When an In atom (bonded to 6 O; to 7 O without the defect; 2.38 Å from the defect) at an O vacancy (charge +2; the missing O was bonded to 2 In and 1 Ga; nearest metals Ga at 1.3 Å, In at 2.4 Å, In at 2.5 Å, Zn at 2.9 Å and In at 3.3 Å) in a-InGaZnO (In:Ga:Zn = 10:1:1) is calculated with r²SCAN (remark: not checked against measurements; a learned potential made the glass; includes a lasting rearrangement of the glass; without the cell's charged background, about 0.2 eV higher per unit of positive charge; with the core hole its sign may differ), the initial-state In 1s binding-energy shift (relative to its element's mean in the defect-free film) is 0.03 eV and the initial-state In 1s binding-energy shift (relative to the same atom without the defect) is 0.20 eV.

We ran r²SCAN+rVV10 on HNMe2 adsorbed on GaN(10-10), with one OH on each top Ga and one H on each top N (coverage 1.01 per nm², intact) (remark: not checked against measurements) and found that its adsorption energy (negative if bound) is -0.70 eV.

When interstitial C paired with interstitial N in Ru (P6₃/mmc) (96-site supercell, 4.29 Å apart, sharing no host neighbours, C beside 6 Ru, N beside 6 Ru) is calculated with PBEsol on rescaled r²SCAN geometries (remark: not checked against measurements; may not be converged with the k-mesh), the binding energy (positive if they attract) is 0.017 eV.

We ran r²SCAN on cleavage fracture on a (111) plane decorated with Y_Rh substitutional defects in Rh (Fm-3m) (4.0 Y per nm² or 1 per 4 primitive cells of the plane, neutral cell, cut between atomic planes 2.19 Å apart, with Y on the relaxed surface after cleaving) (remark: r2SCAN probably overstates the clean faces' magnetism) and found that its Bader charge of Y is 1.65 e, its shortest Y-Rh distance is 2.784 Å and its height of Y above the outermost host atom is 0.73 Å.

When the etch step (*O)3SiF + Cl2(g) → (*O)2SiClF + *OCl (Cl2 breaking the Si-O back bond) on amorphous SiO₂ surface bearing 4.1 OH per square nanometer (at the Si that starts bonded to F at 1.59, O at 1.60, O at 1.63 and O at 1.63 Å, whose 1.63 Å bond breaks, 1.45 nm² cell) is calculated with r²SCAN+rVV10 (remark: one patch of a glass that a learned potential made; one site of one small amorphous model; the reference surface relaxed to a lower form; the surface is metastable, as it has a lower form; charges from the smooth valence density), the total Bader charge of the atoms that came from the gas (with the products adsorbed) is -0.52 e.

When a free-standing (-111) film of 6 cation layers cut from monoclinic (P21/c) ZrO2 (with 2 H2O taken up on each face, doped with 2 La for Zr and 1 O vacancy per 44 Å² cell, dopants in the outermost cation layer) is calculated with r²SCAN+rVV10 (remark: not checked against measurements; includes a lasting rearrangement of the host), the solution energy (taking up hexagonal La2O3 and giving off monoclinic ZrO2) is -0.207 eV per La.

We ran PBEsol on HSE06 geometries on Mg replacing Zn next to W replacing In (Mg_Zn–W_In) in indium gallium zinc oxide InGaZnO₄ (P2/m) (Ga and Zn ordered in rows, charge +1, spin 1, on the In site with 6 O at a mean 2.19 Å, about C1 symmetry) (remark: sensitive to the k-mesh) and found that its net spin on all the Ga atoms is 0.02 electrons, its net spin on all the In atoms is 0.13 electrons, its net spin on all the Mg atoms is 0.00 electrons, its net spin on all the O atoms is 0.51 electrons, its net spin on all the W atoms is 1.32 electrons and its net spin on all the Zn atoms is 0.02 electrons.

When a Zn atom (bonded to 4 O; 2.64 Å from the defect) at interstitial H (charge -1; as a hydroxyl; nearest metals Zn at 2.5 Å, In at 2.5 Å, Zn at 2.5 Å, Zn at 2.6 Å and In at 2.7 Å) in amorphous In-Ga-Zn oxide (In:Ga:Zn = 2:1:3) is calculated with r²SCAN (remark: not checked against measurements; a learned potential made the glass; it may ionize in a larger cell; metals trap two of the electrons, and in HSE06 such forms are almost never as stable as charge +1; without the cell's charged background, about 0.2 eV higher per unit of positive charge; with the core hole its sign may differ), the initial-state Zn 1s binding-energy shift (relative to its element's mean in the defect-free film) is -0.03 eV and the initial-state Zn 1s binding-energy shift (relative to the same atom without the defect) is 0.20 eV.